Computed values

With SevenNet-0 (machine-learned potential), we obtain for bismuth scandium oxide in P3m1, No. 156 (remark: without LO-TO splitting) an ω_max(Γ) of 562 cm^-1.
With r2SCAN meta-GGA, we obtain for the zirconium titanium oxide ZrTi3O8 in C222, No. 21 a calculated direct band gap of 2.659 eV.